First-principles data

Formula & Symmetry & System & Method & Result \\
\hline
hexagonal HoAgSn & P6$_{3}$mc & hole-type charge carriers & HSE06 hybrid DFT & Seebeck coefficient at 300 K (doping 1e+18 per cm³) -10 μV/K; Seebeck coefficient at 300 K (doping 1e+19 per cm³) -10 μV/K; Seebeck coefficient at 300 K (doping 1e+20 per cm³) -10 μV/K; Seebeck coefficient at 300 K (doping 1e+21 per cm³) 6 μV/K \\
monoclinic osmium digermanide & C2/m & electrons in the conduction band & HSE06+SOC & highest power factor over relaxation time (with a coefficient of at least 100 microvolt per K, 600 K) 24 ×10¹⁰ W/(m K² s) \\